Q: What does PET-MAD-S 1.6 (machine-learned potential) give for RbLi2As in R-3m, #166?
A: The frequency of the lowest Γ-point optical mode (negative values denote imaginary frequencies) is 44.92 cm⁻¹, the lattice thermal conductivity at 300 K, averaged over x, y and z is 1.732 W/m-K, the in-plane (⊥ c) lattice thermal conductivity at 300 K is 2.315 W/m-K, the phonon thermal conductivity along the c-axis at 300 K is 0.566 W/m-K and the mean phonon thermal conductivity κ_ph at 300 K, excluding phonon-isotope scattering is 1.773 W/m-K.

Q: What does r²SCAN give for CrFe2Pd2 in I4/mmm, #139 (under 3 GPa) (remark: doubtful)?
A: The frequency of the lowest Γ-point optical mode (negative values denote imaginary frequencies) is 97.72 cm⁻¹.

Q: What does MACE-MPA-0 (machine-learned potential) give for BaPb2MgO in P4/mmm, #123?
A: The C44 is 17.27 GPa, the ν_H is 0.308, the v_L (polycrystal) is 3.189 km/s, the transverse elastic wave velocity in the polycrystal is 1.680 km/s and the Debye temperature from elastic constants is 184.8 K.

Q: What does vdW-DF3-opt1 give for kesterite Cu2ZnSnSe4 in I-4 (+1% biaxial strain in the (100) plane)?
A: The frequency of the lowest Γ-point optical mode (negative values denote imaginary frequencies) is 56.71 cm⁻¹.

Q: What does GAM give for BePb3S4 in C2/m, #12?
A: The ΔE_f is -0.4 eV atom⁻¹.

Task: estimate the PET-OMAD-S (machine-learned potential) result for SnPb3CGe3 in P3m1, #156.
Answer: frequency of the lowest Γ-point optical mode (negative values denote imaginary frequencies) 18.13 cm⁻¹

Task: estimate the HSE06 result for BaSrCa2P2O in I4mm, #107 (remark: without LO-TO splitting).
Answer: highest optical phonon frequency at Γ 380 cm⁻¹

Q: What does optPBE-vdW give for In3Al in Cmmm, #65?
A: The frequency of the lowest Γ-point optical mode (negative values denote imaginary frequencies) is -33.43 cm⁻¹.

Q: What does rVV10 give for Sn3ZnO4 in Amm2, #38?
A: The frequency of the lowest Γ-point optical mode (negative values denote imaginary frequencies) is 67.09 cm⁻¹.

Q: What does rSCAN give for Sr3CaS4 in Pm-3m, #221?
A: The harmonic average of the effective mass of holes over crystal directions is 0.543 m_0.

Q: What does HSE06 give for InAl3N4 in P3m1, #156 (+1.6% biaxial strain parallel to (0001))?
A: The calculated lowest direct band-gap energy E_dir is 2.678 eV.

Task: estimate the SevenNet-0 (machine-learned potential) result for ZnZrPbO5 in P-1, #2.
Answer: mean atomic volume 13 A^3/atom